Simulation summary

Crystal, Symmetry, Case, Method, "Defect formation energy for a midgap Fermi level, minimized over the allowed atomic chemical potentials [eV]"
ordered Sn₀.₂₅Ge₀.₅Si₀.₂₅, "I-42d, no. 122", hydrogen in an interstitial position, "the study of a defect (r²SCAN, against HSE06's band edges)", 1.90